Simulation summary

Crystal, Space group, Theory, Result
Hf1 Sn1 Ti4, "P6/mmm, #191", r2SCAN, EFG tensor eigenvalue V_zz for Hf 6.41 ×10²¹ V/m²; EFG asymmetry parameter η at the Hf site 0.00; Hf quadrupolar coupling constant C_Q (absolute value) 523 MHz; highest zero-field quadrupole resonance frequency of the Hf nuclei 112 MHz; EFG tensor eigenvalue V_zz for Ti 0.68 ×10²¹ V/m²; EFG asymmetry parameter η at the Ti site 0.00
Br2 I2 K2 Mg1, "C2/m, #12", r²SCAN+rVV10, EFG tensor eigenvalue V_zz for Br 14.9 ×10²¹ V/m²; EFG asymmetry parameter η at the Br site 0.25; Br quadrupolar coupling constant C_Q (absolute value) 111 MHz; highest zero-field quadrupole resonance frequency of the Br nuclei 56.0 MHz